CdGa₄P₄Se (space group R3m, No. 160), +1.8% shear strain between [1-100] and [11-20]; PBEsol (remark: without LO-TO splitting); highest optical phonon frequency at Γ 367 cm⁻¹
Sr₂RuRhFe₂Si₄ (space group C222, No. 21); MACE-MPA-0 (machine-learned potential); G_VRH 55.06 GPa; Hill Young's modulus EH 133.9 GPa; νH 0.216; polycrystalline longitudinal sound velocity 5.192 km s⁻¹; transverse wave speed cT in a polycrystalline solid 3.123 km s⁻¹; Debye temperature ΘD from the average sound velocity 394.2 K
Hf3S4Te2 (space group C2/m), +1% biaxial strain in the (100) plane; HSE06+D3(BJ); theoretical energy band gap 0.00 eV
ordered InP₀.₈Sb₀.₂ (space group Cm, No. 8); PBEsol; volume 27.0 A^3/atom
HfTiRu2 (space group Fm-3m); HSE06 (remark: doubtful); Fermi velocity averaged over the Fermi surface 5.221 10⁵ m/s
niobium disilicide (space group Cmcm, No. 63); PET-OMat-S (machine-learned potential) (remark: without LO-TO splitting); highest optical phonon frequency at Γ 422 cm⁻¹
Ti2PtS4Se2 (space group C2/m); HSE06+D3(BJ); theoretical direct gap Eg,dir 0.578 eV; mh* (harmonic average over directions) 0.304 mₑ
sodium lithium cadmium oxide (NaLiCdO₂) (space group C2/m, No. 12); PBEsol; theoretical direct gap Eg,dir 1.057 eV
Ag₃VS₃Se (space group R3m, No. 160); rMS-RPBEl; volume 27.7 A^3/atom
intermetallic Hf₂ZrZn₃Al₆ (space group C2/m, No. 12); PET-MAD-S 1.6 (machine-learned potential); G_VRH 74.68 GPa; Hill Young's modulus EH 179.7 GPa; highest Γ-point phonon frequency of the simulation cell 358.6 cm⁻¹; formation energy referenced to the P4/mmm phases of HfZnAl₂ and ZrZnAl₂ -0.859 meV/atom; νH 0.203; polycrystalline longitudinal sound velocity 5.426 km s⁻¹
strontium zinc fluoride (SrZn₂F₆) (space group C2/m, No. 12), -2.4% biaxial strain in the (001) plane; HSE06; theoretical direct gap Eg,dir 7.338 eV
intermetallic PdNiGa₂ (space group P4/mmm, No. 123); PBEsol; bulk elastic modulus 165 GPa
hafnium aluminum carbide (HfAlC₂) (space group P4/mmm, No. 123), -2.4% uniaxial strain along [001]; PBEsol (remark: without LO-TO splitting); highest optical phonon frequency at Γ 717 cm⁻¹
VCrTi2Ta2C6 (space group C2); r²SCAN+rVV10 (remark: doubtful); ΔHf -0.71 eV atom⁻¹
ZnInAsSe (space group R3m, No. 160); DD-PBE0; theoretical energy band gap 0.73 eV
ordered Sn₀.₅Si₀.₂₅Ge₀.₂₅O₂ (space group I-4m2, No. 119); r²SCAN+D3(BJ)-ATM; theoretical direct gap Eg,dir 2.585 eV